Calculated properties

Si–N bond-breaking reaction between HF and Si(NHSiH3)2(OH)-NHSiH3 (silicon nitride in the cluster approximation) under aqueous conditions, 3 additional explicit H₂O, etchant at 1 mol L⁻¹, alternative pathway (associative) rather than the lowest found | DLPNO-CCSD(T)/CBS//B3LYP-D4 plus ωB97M-V/SMD solvation (remark: this method missed its lab check; ωB97M-V's Si-N barriers are far below those from measured etch rates) | ΔG‡ at 25 °C (maximum rise in G from the reactants or any prior minimum): 61.1 kJ/mol
the aqueous cleavage of the Si-N bond of Si(NHSiH3)2(OH)-NHSiH3 (a cluster model of silicon nitride) by OH⁻ with N(CH3)4⁺, 3 further explicit waters, etchant at 1 mol/L, its parts already together, an alternative to the lowest path found, associative path | r2SCAN-D4/SMD//B3LYP-D4 (remark: this method missed its lab check; ωB97M-V's Si-N barriers are far below those from measured etch rates) | ΔG‡ at 25 °C (maximum rise in G from the reactants or any prior minimum): 57.7 kJ/mol